Compound & Symmetry & Case & Method & Remark & Net spin moment of the cell [μB] & Largest spin moment on one atom [μB] \\
\hline
Cu2CdGeTe4 & I-42m & Sc substituting for Cd, 1 in 4 & r²SCAN & doubtful & 0.261 & 0.083 \\